First-principles data

bare Si(100), with buckled dimers (p(2×2)), surface Si atom (bonded to 3 Si, and to Cl of the adsorbate; 0.3 Å below the adsorbate-free surface's top heavy atom; one of 2 alike) beside reacted WOCl4 (split into Cl2OW (on Si) and 2 × Cl (on Si)), coverage 0.85 per nm² / HSE06 ΔSCF on r2SCAN+rVV10 geometries (remark: its lab check passed, but had no case like this; other products may be lower) / binding energy E$_{b}$ of the silicon 2p3/2 level with respect to the vacuum level of the surface without adsorbates (calibrated to one measured line): 105.20 eV / XPS chemical shift of Si 2p3/2 from the substrate component: 0.90 eV